{"formula": "Al5Cu2Zr", "sg": "I4/mmm, #139", "xc": "r2SCAN", "r2SCAN λ⟨ω²⟩ with spin-orbit correction where applied [meV²]": 197, "r2SCAN logarithmically averaged phonon energy ħω_log, with the spin-orbit coupling correction if any [meV]": 21.8}
{"formula": "Au3Ba2Si", "sg": "Fmmm, #69", "xc": "Eliashberg theory (on r2SCAN's linear response, with PBEsol's spin-orbit correction)", "r2SCAN λ⟨ω²⟩ with spin-orbit correction where applied [meV²]": 114, "r2SCAN logarithmically averaged phonon energy ħω_log, with the spin-orbit coupling correction if any [meV]": 9.7}
{"formula": "B4NbTi", "sg": "P6/mmm, #191", "xc": "r2SCAN", "r2SCAN λ⟨ω²⟩ with spin-orbit correction where applied [meV²]": 948, "r2SCAN logarithmically averaged phonon energy ħω_log, with the spin-orbit coupling correction if any [meV]": 43.6, "thermodynamic critical magnetic field at 0 K [mT]": 0}
{"formula": "BaBiPd2", "sg": "Pmmn, #59", "xc": "Eliashberg theory (on r2SCAN's linear response, with PBEsol's spin-orbit correction)", "r2SCAN λ⟨ω²⟩ with spin-orbit correction where applied [meV²]": 37, "r2SCAN logarithmically averaged phonon energy ħω_log, with the spin-orbit coupling correction if any [meV]": 6.1}
{"formula": "C5Ti8", "sg": "R-3m, #166", "xc": "r2SCAN", "r2SCAN λ⟨ω²⟩ with spin-orbit correction where applied [meV²]": 417, "r2SCAN logarithmically averaged phonon energy ħω_log, with the spin-orbit coupling correction if any [meV]": 38.9}
{"formula": "B2 InLa", "xc": "r2SCAN", "r2SCAN λ⟨ω²⟩ with spin-orbit correction where applied [meV²]": 21, "r2SCAN logarithmically averaged phonon energy ħω_log, with the spin-orbit coupling correction if any [meV]": 6.1}
{"formula": "Ti3PN", "sg": "Cmcm", "xc": "r2SCAN", "r2SCAN λ⟨ω²⟩ with spin-orbit correction where applied [meV²]": 411, "r2SCAN logarithmically averaged phonon energy ħω_log, with the spin-orbit coupling correction if any [meV]": 31.4}
{"formula": "Ti3RhC2", "sg": "P63/mmc", "xc": "r2SCAN", "r2SCAN λ⟨ω²⟩ with spin-orbit correction where applied [meV²]": 300, "electron-phonon-coupling-weighted log-average phonon energy [meV]": 21.6}
{"formula": "B2Mo2Ti", "sg": "P4/mbm, #127", "xc": "r2SCAN", "r2SCAN λ⟨ω²⟩ with spin-orbit correction where applied [meV²]": 286, "electron-phonon-coupling-weighted log-average phonon energy [meV]": 33.0}
{"formula": "B27-BTi", "xc": "r2SCAN", "r2SCAN λ⟨ω²⟩ with spin-orbit correction where applied [meV²]": 606, "r2SCAN logarithmically averaged phonon energy ħω_log, with the spin-orbit coupling correction if any [meV]": 39.0, "thermodynamic critical magnetic field at 0 K [mT]": 0}
{"formula": "Y4BSe3", "sg": "Cmmm", "xc": "r2SCAN", "r2SCAN λ⟨ω²⟩ with spin-orbit correction where applied [meV²]": 183, "electron-phonon-coupling-weighted log-average phonon energy [meV]": 20.1}
{"formula": "B2 RuSi", "xc": "r2SCAN", "r2SCAN λ⟨ω²⟩ with spin-orbit correction where applied [meV²]": 104, "electron-phonon-coupling-weighted log-average phonon energy [meV]": 19.2}
{"formula": "NiPdSi2", "sg": "Pmc21", "xc": "r2SCAN", "r2SCAN λ⟨ω²⟩ with spin-orbit correction where applied [meV²]": 195, "r2SCAN logarithmically averaged phonon energy ħω_log, with the spin-orbit coupling correction if any [meV]": 19.6}
{"formula": "GeMoZr", "sg": "Pnma, #62", "xc": "r2SCAN", "r2SCAN λ⟨ω²⟩ with spin-orbit correction where applied [meV²]": 158, "r2SCAN logarithmically averaged phonon energy ħω_log, with the spin-orbit coupling correction if any [meV]": 20.1}
{"formula": "Al4CoSc2Si2", "sg": "I4/mmm, #139", "xc": "r2SCAN", "r2SCAN λ⟨ω²⟩ with spin-orbit correction where applied [meV²]": 148, "r2SCAN logarithmically averaged phonon energy ħω_log, with the spin-orbit coupling correction if any [meV]": 27.4}
{"formula": "Ag2PPd6", "sg": "Fm-3m, #225", "xc": "r2SCAN", "r2SCAN λ⟨ω²⟩ with spin-orbit correction where applied [meV²]": 62, "r2SCAN logarithmically averaged phonon energy ħω_log, with the spin-orbit coupling correction if any [meV]": 10.5}
{"formula": "CuTeY2", "sg": "Cmcm, #63", "xc": "Eliashberg theory (on r2SCAN's linear response, with PBEsol's spin-orbit correction)", "r2SCAN λ⟨ω²⟩ with spin-orbit correction where applied [meV²]": 48, "r2SCAN logarithmically averaged phonon energy ħω_log, with the spin-orbit coupling correction if any [meV]": 7.7}
{"formula": "GeNi2Zn3", "sg": "Fd-3m, #227", "xc": "r2SCAN", "r2SCAN λ⟨ω²⟩ with spin-orbit correction where applied [meV²]": 101, "electron-phonon-coupling-weighted log-average phonon energy [meV]": 14.4}
{"formula": "AuPb2Rb", "sg": "Cmcm, #63", "xc": "Eliashberg theory (on r2SCAN's linear response, with PBEsol's spin-orbit correction)", "r2SCAN λ⟨ω²⟩ with spin-orbit correction where applied [meV²]": 25, "electron-phonon-coupling-weighted log-average phonon energy [meV]": 5.6}
{"formula": "antiperovskite InNSc3", "xc": "r2SCAN", "r2SCAN λ⟨ω²⟩ with spin-orbit correction where applied [meV²]": 210, "electron-phonon-coupling-weighted log-average phonon energy [meV]": 30.5}
{"formula": "S2Y3Zn", "sg": "Immm, #71", "xc": "r2SCAN", "r2SCAN λ⟨ω²⟩ with spin-orbit correction where applied [meV²]": 116, "electron-phonon-coupling-weighted log-average phonon energy [meV]": 17.0}
{"formula": "SrAu3In3", "sg": "Pmmn", "xc": "Eliashberg theory (on r2SCAN's linear response, with PBEsol's spin-orbit correction)", "r2SCAN λ⟨ω²⟩ with spin-orbit correction where applied [meV²]": 42, "r2SCAN logarithmically averaged phonon energy ħω_log, with the spin-orbit coupling correction if any [meV]": 7.5}
{"formula": "Cu5Ga3Sc2", "sg": "Cmc21, #36", "xc": "r2SCAN", "r2SCAN λ⟨ω²⟩ with spin-orbit correction where applied [meV²]": 83, "r2SCAN logarithmically averaged phonon energy ħω_log, with the spin-orbit coupling correction if any [meV]": 11.4, "thermodynamic critical magnetic field at 0 K [mT]": 0}
{"formula": "SrNi3Ga2", "sg": "P6/mmm", "xc": "r2SCAN", "r2SCAN λ⟨ω²⟩ with spin-orbit correction where applied [meV²]": 57, "r2SCAN logarithmically averaged phonon energy ħω_log, with the spin-orbit coupling correction if any [meV]": 14.2}
{"formula": "P3SSc4", "sg": "Cmmm, #65", "xc": "r2SCAN", "r2SCAN λ⟨ω²⟩ with spin-orbit correction where applied [meV²]": 184, "r2SCAN logarithmically averaged phonon energy ħω_log, with the spin-orbit coupling correction if any [meV]": 29.2}
{"formula": "HgRhTl3", "sg": "Pm-3m, #221", "xc": "Eliashberg theory (on r2SCAN's linear response, with PBEsol's spin-orbit correction)", "r2SCAN λ⟨ω²⟩ with spin-orbit correction where applied [meV²]": 31, "r2SCAN logarithmically averaged phonon energy ħω_log, with the spin-orbit coupling correction if any [meV]": 4.1}
{"formula": "ScHfN2", "sg": "R-3m", "xc": "Eliashberg theory (on r2SCAN's linear response, with PBEsol's spin-orbit correction)", "r2SCAN λ⟨ω²⟩ with spin-orbit correction where applied [meV²]": 979, "electron-phonon-coupling-weighted log-average phonon energy [meV]": 37.6}
{"formula": "Cu4Ni2P6Sr3", "sg": "Immm, #71", "xc": "r2SCAN", "r2SCAN λ⟨ω²⟩ with spin-orbit correction where applied [meV²]": 186, "r2SCAN logarithmically averaged phonon energy ħω_log, with the spin-orbit coupling correction if any [meV]": 17.5}
{"formula": "Cu3GeSe4", "sg": "I-42m, #121", "xc": "r2SCAN", "r2SCAN λ⟨ω²⟩ with spin-orbit correction where applied [meV²]": 73, "r2SCAN logarithmically averaged phonon energy ħω_log, with the spin-orbit coupling correction if any [meV]": 12.0}
{"formula": "InTi4N3", "sg": "P63/mmc", "xc": "r2SCAN", "r2SCAN λ⟨ω²⟩ with spin-orbit correction where applied [meV²]": 325, "electron-phonon-coupling-weighted log-average phonon energy [meV]": 32.5}
{"formula": "Al4Mo2Zr", "sg": "I4/mmm, #139", "xc": "r2SCAN", "r2SCAN λ⟨ω²⟩ with spin-orbit correction where applied [meV²]": 190, "r2SCAN logarithmically averaged phonon energy ħω_log, with the spin-orbit coupling correction if any [meV]": 21.6}
{"formula": "PdSr", "sg": "Cmcm, #63", "xc": "r2SCAN", "r2SCAN λ⟨ω²⟩ with spin-orbit correction where applied [meV²]": 13, "electron-phonon-coupling-weighted log-average phonon energy [meV]": 9.3}